Calculated properties

Compound	Symmetry	System	Functional	Remark	Result
rhombohedral GeBi<sub>2</sub>Se<sub>4</sub>	R-3m, no. 166	2D sheet, 2 layers	rVV10	-	calculated smallest direct gap 0.478 eV
tetragonal Ni<sub>3</sub>CuAl<sub>2</sub> (1 1 0) surface	P4/mmm, no. 123	4.1 Å film	r2SCAN	-	surface energy 1.81 J/m²
NbRhCoGa	F-43m	(110) surface, 10.7 Å film	PBEsol	-	work function 4.51 eV
Ni2Sn	P63/mmc	Pd substituting for Ni (11-fold site), 1 in 24	r2SCAN	-	substitution energy -0.15 eV
tetragonal RuNbO<sub>4</sub>	P-42<sub>1</sub>m, no. 113	-	r2SCAN	-	formation energy -2.12 eV per atom
orthorhombic ZrTiMo<sub>2</sub>Si<sub>4</sub>	Pmm2, no. 25	-	r2SCAN	-	density of states within about 0.4 eV of the Fermi level 0.608 states/eV per atom
rhombohedral Mn<sub>2</sub>Cr<sub>3</sub>AlS<sub>8</sub>	R-3m, no. 166	neutral vacant Mn site (Va<sub>Mn</sub>), 28-atom cell, from the pure elements	r2SCAN	-	formation energy 3.87 eV
triclinic BaMg<sub>9</sub>Al<sub>3</sub>	P-1, no. 2	neutral interstitial Mg (Mg<sub>i</sub>), 26-atom cell, from the pure elements	r2SCAN	-	formation energy 1.61 eV
trigonal ZrNbCGe	P-3m1, no. 164	neutral Ge on the Nb site (Ge<sub>Nb</sub>), 32-atom cell	r2SCAN	-	mean outward shift of the defect site's first shell of neighbours -0.048 Å; largest shift of a host atom 0.210 Å
Yb2Ni12P7	P-6	Se substituting for P (3-fold site), 1 in 14	r2SCAN+SOC	doubtful: the average over energy may be far from the value at the Fermi level itself, and can even change the other way	density of states within about 0.4 eV of the Fermi level 1.271 states/eV per atom
triclinic InGa<sub>2</sub>B<sub>2</sub>N<sub>5</sub>	P1, no. 1	-	PET-OMat-S (machine-learned potential)	-	volume 9.7 Å³ per atom
cubic Pt<sub>7</sub>Pd	Fm-3m, no. 225	Al substitutional on Pt (Al<sub>Pt</sub>) (next to 12 Pt), 1 in 28	MS-B86bl	doubtful: it includes the strain energy of another functional's geometry	substitution energy -3.06 eV
wurtzite ZnSe	P6<sub>3</sub>mc, no. 186	W substitutional on Zn (W<sub>Zn</sub>), 1 in 18	r2SCAN	-	calculated gap between filled and empty levels 0.000 eV
tetragonal La<sub>2</sub>Ir<sub>4</sub>InGa<sub>3</sub>	P-4m2, no. 115	-	BLYP	-	elastic constant C33 156.4 GPa; elastic constant C44 11.08 GPa; Poisson's ratio (Hill average) 0.413
1T-CrTe<sub>2</sub>	P-3m1, no. 164	2D sheet, 1 layer	LDA	-	cleavage energy 0.43 J/m²
Th2S2SeH2	R-3m	sheet, 3 layers	r2SCAN+D3(BJ)	-	electron affinity 4.42 eV
trigonal In<sub>6</sub>As<sub>5</sub>P	P31m, no. 157	-	LDA	doubtful: it includes the strain energy of another functional's geometry	energy of mixing from InP and InAs in the P63mc structure 1.318 meV/atom
thortveitite-type Sc2Ge2O7	C2/m	Se substituting for Ge, 1 in 8	HSE06	-	calculated widest gap near the Fermi level 5.037 eV; calculated gap between filled and empty levels 5.037 eV
tetragonal TaAl<sub>6</sub> (1 0 1) surface	I4/mmm, no. 139	8.4 Å film	MS-B86bl	-	calculated band gap 0.00 eV
tetragonal LaTa<sub>2</sub>Ir<sub>2</sub>	I4/mmm, no. 139	Ni substitutional on Ir (Ni<sub>Ir</sub>), 10% Ni	r2SCAN	-	lattice constant a 4.455 Å; lattice constant c 10.62 Å; mean distance from the doped site to its 5 nearest neighbours 2.569 Å; change in volume per atom -0.853 %
orthorhombic TiCu<sub>3</sub> (1 0 0) surface	Pmmn, no. 59	6.4 Å film	HSE06	-	calculated band gap 0.00 eV
C15 TiCo<sub>2</sub>	-	Re substitutional on Ti (Re<sub>Ti</sub>), 12.5% Re	SCAN+rVV10	-	density of states within about 0.4 eV of the Fermi level 1.045 states/eV per atom; spin polarisation near the Fermi level -33.05 %; net spin moment of the cell 17.9 μB; largest spin moment on one atom 1.404 μB
Ta4Mo	-	(100) film, about 11 Å thick ({210} on the underlying cubic axes), with Nb for the outermost Ta	PBEsol	-	work function 3.97 eV
tetragonal Fe<sub>4</sub>Al<sub>3</sub>Si (1 1 0) surface	P4/mmm, no. 123	4.0 Å film	PBEsol+SOC	-	work function 4.55 eV
tetragonal FeCuAl (1 0 0) surface	P4/nmm, no. 129	7.3 Å film	HSE06	-	magnetic moment 0.92 μB per atom
cubic Ra<sub>2</sub>LaOsO<sub>6</sub>	Fm-3m, no. 225	-	r2SCAN	not the ground state	magnetic moment 0.30 μB per atom
monoclinic CuIn<sub>2</sub>Se<sub>3</sub>Cl	Cm, no. 8	-	SevenNet-l3i5 (machine-learned potential)	-	formation energy -0.58 eV per atom
BeHgZn2S4	R3m	(11-20) surface, 7.5 Å film	vdW-DF2	-	calculated smallest direct gap 1.793 eV
monoclinic Ba<sub>3</sub>Ag<sub>4</sub>Sn<sub>2</sub> (0 1 0) surface	C2/m, no. 12	9.6 Å film	HSE06	-	work function 3.25 eV
orthorhombic TiV<sub>2</sub>C (0 1 0) surface	Cmcm, no. 63	8.6 Å film	r2SCAN	-	density of states within about 0.2 eV of the Fermi level 0.792 states/eV per atom
hexagonal Sr<sub>5</sub>InGa<sub>5</sub>	P-6m2, no. 187	neutral interstitial Ga (Ga<sub>i</sub>), 33-atom cell, from the pure elements	PBEsol	-	formation energy 0.81 eV
hexagonal NbNi<sub>2</sub>	P6<sub>3</sub>/mmc, no. 194	neutral Nb on the Ni site (Nb<sub>Ni</sub>) (site 1 of 2), 36-atom cell	HSE06	-	density of states within about 0.4 eV of the Fermi level 0.899 states/eV per atom